Computed values

Crystal & Space group & Method & Theoretical excess of the least direct gap over the band gap by G0W0, before the exciton [eV] \\
\hline
tetragonal cesium phosphate (Cs$_3$PO$_4$) & #121 & G0W0 from r2SCAN & 0.13 \\
cubic cesium hexachlorogermanate (Cs$_2$GeCl$_6$) & #225 & G0W0 from r2SCAN & 0.00 \\
scheelite-type BaMoO4 & I41/a & G0W0 from r2SCAN & 0.00 \\
Ba(NH2)2 & I4mm & G0W0 from r2SCAN & 0.70 \\
triclinic Rb$_2$Al$_2$Se$_3$S & #1 & G0W0 from r2SCAN & 0.02 \\
elpasolite Cs$_2$NaInBr$_6$ & - & G0W0 from r2SCAN & 0.00 \\
monoclinic KMgBr$_3$ & #6 & G0W0 from r2SCAN & 0.05 \\
protoenstatite (magnesium metasilicate) & - & G0W0 from r2SCAN & 0.00 \\